First-principles data

DFT-HSE06 run on Co2Nb in Fd-3m, Ru at the Nb position, 1 in every 8 substituted (remark: doubtful: the cells may be in different spin or electronic states, so their differences needn't come from the stated change) finished: electronic DOS in a window of about ±0.4 eV centered on the Fermi energy = 0.464 states/eV per atom, total spin moment per cell = 35.17 Bohr magnetons
DFT (LDA) run on AlIn2BSb4 in Pmm2, Ga at the B position, 1 in every 4 substituted (remark: doubtful: it includes the strain energy of another functional's geometry) finished: substitution energy = -2.07 eV
DFT-r2SCAN run on AlY4S3 in Cmmm, neutral Y-site vacancy (next to 2 Al and 4 S), 32-atom supercell, elemental reference states finished: formation energy E_f = 2.35 eV
DFT-HSE06 run on PbCa2Br6, S at the Br position (next to 1 Ca and 2 Pb) in a sheet, 1 in every 18 substituted finished: VBM depth below vacuum = 7.19 eV
MACE-MPA-0 (machine-learned potential) run on Pb3SrO4 in Cmmm finished: Debye temperature (elastic) = 260.7 K
DFT-HSE06 run on CrHf2Si2 in P4/mbm finished: electronic DOS in a window of about ±0.4 eV centered on the Fermi energy = 0.309 states/eV per atom
TASK run on Pb4SeS3 in Cmmm finished: computed band gap Eg = 1.43 eV
DFT-PBEsol run on Al2Mn in Fddd, neutral C interstitial defect, supercell of 24 atoms, under aluminum-rich conditions finished: formation energy E_f = 0.55 eV